Crystal, Symmetry, System, Method, Remark, Result, observed
Ti3MoCo2Cu2, No. 99, -, OFR2, -, mean density of states in a window of roughly ±0.2 eV centred on E_F 0.583 states/eV per atom, -
CsCl-type PdAl, -, -, DFT (LDA), -, mean density of states in a window of roughly ±0.2 eV centred on E_F 0.311 states/eV per atom; mean magnitude of the group velocity on the Fermi surface 10.54 10⁵ m/s, -
CeGa, No. 63, +1% isotropic strain within the (001) plane, DFT (PBEsol), doubtful, mean density of states in a window of roughly ±0.2 eV centred on E_F 4.016 states/eV per atom, -
ThSi2-type YSi2, -, -, PBEsol+SOC, -, mean density of states in a window of roughly ±0.2 eV centred on E_F 0.435 states/eV per atom, -
Ru2IrCo3Ni2, No. 47, -0.75% isotropic strain within the (001) plane, DFT (PBEsol), -, mean density of states in a window of roughly ±0.2 eV centred on E_F 1.236 states/eV per atom; spin polarisation of the electronic states near the Fermi level -11.12 %; highest spin magnetic moment among all atomic sites 1.513 Bohr magnetons; strain energy per atom 1.779 meV/atom; half-trace of the in-plane stress tensor (compression negative) -3.074 GPa, -
Ag3Cu2NiBi2, R3m, -, WC, -, mean density of states in a window of roughly ±0.2 eV centred on E_F 0.339 states/eV per atom, -
RuCo3, No. 187, -, DFT (LDA), -, mean density of states in a window of roughly ±0.2 eV centred on E_F 1.081 states/eV per atom; mean magnitude of the group velocity on the Fermi surface 3.329 10⁵ m/s; spin polarisation of the electronic states near the Fermi level -13.13 %; highest spin magnetic moment among all atomic sites 1.504 Bohr magnetons, -
Mo5Ni2, No. 12, under an applied pressure of 6 GPa, r2SCAN+rVV10, -, mean density of states in a window of roughly ±0.2 eV centred on E_F 0.763 states/eV per atom, -
Cr2AlC, R3m, -, hybrid DFT (HSE06), -, mean density of states in a window of roughly ±0.2 eV centred on E_F 0.320 states/eV per atom; mean magnitude of the group velocity on the Fermi surface 4.107 10⁵ m/s; Hill shear modulus 160.2 GPa; E_VRH 385.9 GPa; single-crystal elastic constant C11 437.8 GPa; single-crystal elastic constant C12 110.2 GPa, "Cr2AlC (P63/mmc): shear modulus 116 GPa (sample of density 5.1 g/cm3), Young's modulus 282 GPa (polycrystal, parallel to compaction direction, sample density 4.94 g/cm3)"
Tl2AgSb, Amm2, at 0.5 GPa, DFT (PBEsol), -, mean density of states in a window of roughly ±0.2 eV centred on E_F 0.331 states/eV per atom; mean magnitude of the group velocity on the Fermi surface 8.113 10⁵ m/s, -
Zr3S2Se2Te2, No. 156, keeping the Mo3S2Se2Te2 lattice, DFT (LDA), -, mean density of states in a window of roughly ±0.2 eV centred on E_F 0.642 states/eV per atom, -
L1₁-ordered PtCu, -, [11-20] axis strained uniaxially by -1.5%, DFT (LDA), -, "mean density of states in a window of roughly ±0.2 eV centred on E_F 0.403 states/eV per atom; mean magnitude of the group velocity on the Fermi surface 7.757 10⁵ m/s; strain energy per atom 2.989 meV/atom; σ (uniaxial, tension positive) -4.875 GPa", -
SmFe2C2, No. 139, +3% isotropic strain within the (100) plane, DFT (PBEsol), -, mean density of states in a window of roughly ±0.2 eV centred on E_F 2.013 states/eV per atom; spin polarisation of the electronic states near the Fermi level 71.51 %; highest spin magnetic moment among all atomic sites 5.557 Bohr magnetons; strain energy per atom 18.78 meV/atom; half-trace of the in-plane stress tensor (compression negative) 8.094 GPa, -
V3PtB4, No. 47, +3% isotropic strain within the (001) plane, SOGGA, -, mean density of states in a window of roughly ±0.2 eV centred on E_F 0.745 states/eV per atom, -
MnCo7, Fm-3m, at 6 GPa, DFT (r2SCAN), -, mean density of states in a window of roughly ±0.2 eV centred on E_F 0.603 states/eV per atom; spin polarisation of the electronic states near the Fermi level -56.16 %; highest spin magnetic moment among all atomic sites 3.317 Bohr magnetons, -
Sn2TaSe4Te2, No. 156, -, rev-vdW-DF2, -, mean density of states in a window of roughly ±0.2 eV centred on E_F 0.582 states/eV per atom, -